Computed values

## bare (100) face of TiN, surface Ti atom (bonded to 5 N, and to N of the adsorbate; level with the adsorbate-free surface's top heavy atom; one of 3 alike) beside the adsorbed product of the step ZrCp(NMe2)3 → Zr(C5H5)(NMe2)2* + NMe2*, 0.86 nm⁻² coverage
r²SCAN ΔSCF on r²SCAN+rVV10 geometries results
remark: its lab check passed, but had no case like this; the program warned about the relaxation's electronic state; the product may have lower forms
core-level Ti 2p3/2 binding-energy shift (relative to the substrate's own line): 0.11 eV
initial-state part of the Ti 2p3/2 shift (relative to the substrate's own line): 0.14 eV
final-state (screening) part of the Ti 2p3/2 shift (relative to the substrate's own line): -0.03 eV